r²SCAN run on Mo (space group Im-3m, No. 229), iodine in an interstitial position, lowest-energy site, I coordinated by 9 Mo, host Mo pushed off lattice sites (remark: rough, from a coarse k-mesh) finished: trace of the relaxation volume tensor = 31.3 Å^3
ωB97M-V//ωB97X-D3(BJ) run on intermediate of the gas-phase ligand exchange Ir(Me-amd)(CO)2 + AlCl3 → IrCl(CO)2 + Al(Me-amd)Cl2, singlet, with both the old and the new bonds; Me-amd: N,N'-dimethylacetamidinate (remark: not checked against measurements) finished: ΔH_298 with respect to the isolated reactants = -166.8 kJ/mol
r²SCAN on HSE06 geometries run on monoclinic ZrO₂, gallium-for-zirconium substitution next to a gallium-for-zirconium substitution, charge -1, spin 1/2, about C1 symmetry, nucleus: Zr with 7 O at 2.03 to 2.29 Å, 2.2 Å from the atom with the most spin (remark: this charge is never the stable one; the isotropic part lacks core polarization; in a test radical the isotropic part was over 25% off the all-electron value) finished: anisotropic component (A∥ − A_iso)/2 of the ⁹¹Zr hyperfine tensor = -1.26 MHz
HISS run on B on Si's site with added H near the SiO₂/Si(001) interface, model 3, 3.5 Å from interface 1 on the Si side (remark: one site in one model; one charge is only metastable; its depth differs with its charge; the same calculation in HSE06 missed its lab check) finished: -1/-2 trap level above the silicon valence band edge = 1.92 eV
r²SCAN on HSE06 geometries run on alpha-Ge, substitutional indium dopant next to a substitutional sulfur dopant, at the measured lattice, charge 0, spin 1/2, about C3v symmetry, nucleus: In with 3 Ge at 2.56 Å and 1 S at 2.65 Å, part of the defect, 4.03 Å from the atom with the most spin (remark: the cell is far too small for this state; sensitive to the k-mesh; rough, as it's sensitive to the k-mesh; the isotropic part lacks core polarization; in a test radical the isotropic part was over 25% off the all-electron value) finished: A_iso(¹¹⁵In) = 38.1 MHz, ¹¹⁵In anisotropic HF coupling A_aniso (A∥ = A_iso + 2A_aniso) = 1.17 MHz
RPBE on r²SCAN geometries run on CoSi2 (space group Fm-3m), Ca on Co's site, rich limits set by the pure elements or spontaneous vacancies, ignoring other compounds (remark: not checked against measurements) finished: solution energy of Ca under Co-rich conditions, relative to bulk Ca = 4.73 eV, solution energy of Ca under Si-rich conditions, relative to bulk Ca = 3.49 eV
LAK ΔSCF on r²SCAN geometries run on amorphous InGaZnO_x (In/Ga/Zn molar ratio 2/1/3), O atom (of those within 4 Å) whose 1s level changes most at an O vacancy holding two H (charge 0) (remark: not checked against measurements; a learned potential made the glass) finished: O 1s core-level shift (CLS) averaged over 7 sites and referenced to the mean O binding energy in the defect-free film = -0.03 eV, lowest of 7 site-resolved oxygen 1s binding-energy shifts, with the oxygen mean in the defect-free film taken as zero = -0.44 eV, highest O 1s core-level shift among 7 sites, relative to the mean O 1s binding energy of the defect-free film = 0.42 eV, site-to-site variation (1σ) in the O 1s core-level shift across 7 sites = 0.36 eV
PBEsol run on wurtzite GaN with Be on 8.33% of the cation sites and Sn on 8.33% of the cation sites, stress-free, one quasi-random Ga40Be4Sn4N48 cell, uniform polarization reversal through the layered hexagonal structure (remark: not checked against measurements) finished: barrier height for polarization switching = 409.5 meV per formula unit, energy of the polarization-reversed state with respect to the starting state, for a fixed dopant arrangement = 0.0 meV per formula unit, spontaneous polarisation along c, taken as half the switched charge = 133.4 μC/cm2
ωB97M-V//ωB97X-D3(BJ) run on gas-phase protolysis WH2Cp2 + CH3CH2OH → WH2(CH3CH2O)Cp + CpH finished: Eckart-barrier tunneling enhancement factor at the highest saddle point at 100 °C = 3.2, Eckart-barrier tunneling enhancement factor at the highest saddle point at 200 °C = 2, Eckart-barrier tunneling enhancement factor at the highest saddle point at 300 °C = 1.6, Eckart-barrier tunneling enhancement factor at the highest saddle point at 400 °C = 1.4
DD-r²SCAN run on 3C-SiC, cobalt-for-silicon substitution, M_tot = 3 μ_B at q = 0, M_tot = 4 μ_B at q = -1, metastable state at q = 0 (remark: the spin is unsure) finished: configuration coordinate displacement ΔQ for the 0/-1 transition = 0.80 amu^½ Å, max. atomic displacement, 0/-1 = 0.07 angstrom
binary-encounter-Bethe (BEB) theory on G0W0 levels//ωB97X-D3(BJ) run on gaseous Hf(NMe2)3(NEtMe), name: tris(dimethylamido)(ethylmethylamido)hafnium (remark: not checked against measurements) finished: electron-impact ionization rate constant (Maxwellian EEDF, Te = 2 eV) = 1.9e-15 m³/s, electron-impact ionization rate constant (Maxwellian EEDF, Te = 3 eV) = 1.2e-14 m³/s, electron-impact ionization rate constant (Maxwellian EEDF, Te = 5 eV) = 6.7e-14 m³/s, electron-impact ionization rate constant (Maxwellian EEDF, Te = 10 eV) = 3.2e-13 m³/s
r²SCAN ΔSCF on HSE06 geometries run on fully strained Si₀.₅Ge₀.₅ on Si(001), Si atom (bonded to 2 Si at 2.35 to 2.61 Å and 2 Ge at 2.40 to 2.48 Å; 2.0 Å from the defect's centre; 4.6 Å into the Si0.5Ge0.5 from the interface) at a Si vacancy (charge -2; 3.5 Å into the Si0.5Ge0.5 from the interface) in a stack (remark: atoms' shifts narrowly missed their lab check; one small model of the interface; the frozen core made Si's shifts 12% too large in test molecules) finished: Si 2p CLS vs. the mean BE in the defect-free Si₀.₅Ge₀.₅ interior = -0.69 eV
PBEsol on r²SCAN geometries run on interstitial Bi in amorphous Ru₈₀P₂₀, inserted into the largest voids, then relaxed, average over sites (remark: not checked against measurements; a learned potential made the glass; other atoms move most in some hops) finished: saddle-point energy of the lowest-barrier hop relative to bulk Bi = 4.37 eV
HSE06 run on HfO₂ (space group Pca2₁, No. 29), scandium-for-hafnium substitution next to a titanium-for-hafnium substitution, charge 0, spin 1/2, about C1 symmetry, nucleus: Hf with 7 O at 2.03 to 2.26 Å, 4.65 Å from the atom with the most spin (remark: a lower, rearranged state exists; the electron may be partly the host's own) finished: spin density integrated over the atom's Voronoi cell = 0.001 electrons
RPBE-D3//r²SCAN+rVV10 run on O2 adsorbed on α-cristobalite SiO2(101) with 4.9 Si-H per nm², coverage 0.61 per nm², reacted: O2H (with H from the surface, on Si) (remark: not checked against measurements; other products may be lower) finished: reactive adsorption energy from the gas (negative if exothermic) = -1.99 eV
TASK run on H interstitial near the interface of pseudomorphic Al₀.₂₅Ga₀.₇₅As with GaAs(001), interface 1, 5.7 Å into the GaAs, charge-dependent bonding: 1 As + 1 Ga (q = +1), 1 Ga (q = -1) (remark: one site in one model; a metastable level in HSE06; the same calculation in HSE06 missed its lab check) finished: thermodynamic charge-state transition energy (+1/0) from the valence band top of GaAs = 1.22 eV